amorphous InGaZnO4 (cooled at 270 K/ps), Ga atom (bonded to 5 O; 3.89 Å from the defect) at interstitial H (charge -1; as H on metal; nearest metals Ga at 1.7 Å, In at 2.3 Å, Ga at 2.5 Å, Ga at 2.6 Å and Zn at 3.1 Å) by DFT (r2SCAN) (remark: not checked against measurements; a learned potential made the glass; usually not the lowest form at this charge; without the cell's charged background, about 0.2 eV higher per unit of positive charge; with the core hole its sign may differ) → initial-state chemical shift of the Ga 1s binding energy from its mean in the defect-free film -0.23 eV, defect-induced initial-state shift in the Ga 1s binding energy of the same atom -0.10 eV